crystal; system; method; remark; zirconium character of the conduction band edge [%]; energy of the minority-spin conduction band edge relative to the majority-spin edge [eV]
InAs (F-43m) with Zr on 3.12% of the In sites (5.6×10²⁰ cm⁻³); periodic array of neutral dopants, at the undoped r2SCAN+rVV10 lattice, site symmetry 222, no spin-orbit coupling; LAK on r²SCAN geometries; "not checked against measurements; another form is close in energy, and other methods may prefer it; dopant states pin the Fermi level, so the carrier count is an estimate"; 0.5; 0.010